Calculated properties

- LaNiBi (space group F-43m): DFT-PBEsol hole eff. mass (directional harmonic avg.) 0.178 mₑ, Hill shear modulus 42.40 GPa, isotropic Young's modulus in the Voigt–Reuss–Hill (VRH) scheme 108.3 GPa, C<sub>11</sub> 181.0 GPa, C<sub>12</sub> 31.10 GPa
- ScInSnF<sub>6</sub> (space group P3): v2-sregTM hole eff. mass (directional harmonic avg.) 3.917 mₑ
- CuC4N2H4Cl2 (space group C2/m), sheet, 1 layer: r2SCAN+D3(BJ)-ATM hole eff. mass (directional harmonic avg.) 1.489 mₑ, maximum spin magnetic moment on a single atom 0.611 μB
- La2CoPtO6 (space group P21/c): DFT-r2SCAN (remark: doubtful) hole eff. mass (directional harmonic avg.) 2.798 mₑ